Computed values

We ran r2SCAN meta-GGA on orthorhombic CrZrSb (Pnma, #62) (uniaxially strained by -0.8% along [010]) and found that its longest distance from Cr to its first shell of neighbours is 3.353 Å and its mean transverse strain is 0.292 %.

We ran r2SCAN meta-GGA on CrCo (Pnma) and found that its longest distance from Cr to its first shell of neighbours is 2.522 Å.

When monoclinic Cr₃MoNbC₂ (Cm, #8) (uniaxially strained by -2% along [001]) is calculated with r2SCAN meta-GGA, the longest distance from Cr to its first shell of neighbours is 2.368 Å and the mean transverse strain is 0.731 %.

When CrCo2 (Cmcm) (+1% biaxial strain in the (001) plane) is calculated with r2SCAN meta-GGA, the longest distance from Cr to its first shell of neighbours is 2.494 Å and the strain normal to the (001) plane is -0.605 %.